Computed values

Task: estimate the SevenNet-0 (machine-learned potential) result for a sheet of TiSSe (at the lattice parameters of SnSSe) (remark: without LO-TO splitting).
Answer: top optical phonon 287 cm⁻¹

Task: estimate the rev-vdW-DF2 result for Mo2STe3 (P3m1, trigonal) ((0001) in-plane biaxial strain of +1%).
Answer: strain normal to the (0001) plane -0.484 %

Task: estimate the revPBE+D3(BJ) result for La2CdSe4 (I-42d).
Answer: calculated smallest direct gap 1.184 eV

Task: estimate the PET-OMat-S (machine-learned potential) result for SrAs2O6 (P-31m) (at 2 GPa) (remark: without LO-TO splitting).
Answer: top optical phonon 719 cm⁻¹